DFT results

| Formula | System | Functional | Remark | Result |
|---|---|---|---|---|
| a single Mo adatom on W(110) under 1.5% of biaxial tension | - | transition-state theory on PBEsol with r²SCAN+rVV10's prefactor | not checked against measurements | single-path hopping rate in the most favourable direction at 25 °C 0.016 s⁻¹; single-path hopping rate in the most favourable direction at 100 °C 11 s⁻¹; single-path hopping rate in the most favourable direction at 250 °C 18000 s⁻¹; single-path hopping rate in the most favourable direction at 400 °C 1.1e+06 s⁻¹ |
| amorphous Si2N2O | one Ne atom, at one cell's bottleneck, in a ring of 6 Si, 5 N and 1 O atoms, centred 1.92 Å from the nearest atom of the undisturbed glass, closest contact Ne to O 2.19 Å | PBE0-D3(BJ) on r²SCAN+rVV10 geometries | not checked against measurements; a learned potential made the glass | E_a for permeation (highest transition state on the easiest route through the glass vs. the free gas) 1.44 eV; energy barrier for diffusion along the easiest path through the glass (highest point minus lowest-energy site) 1.55 eV |
| WC-type TaN | nearest-neighbor Ti_Ta–V_Ta pair, most stable configuration on the diffusion path | RPBE | not checked against measurements | Ω_rel -5.3 Å^3; solute local moment 0.0 Bohr magnetons; difference in total spin moment between the defective and perfect supercells, M(defect) − M(perfect) 0.0 Bohr magnetons |
| alpha-CaF2 | nearest-neighbor V_Ca–V_F pair, charge -1, atom: Ca with 7 F at 2.22 to 2.35 Å, 2.5 Å from the defect | r²SCAN | - | Ca Bader charge q (ground state) 1.67 e; Δq_Bader(Ca) relative to the pristine bulk -0.02 e |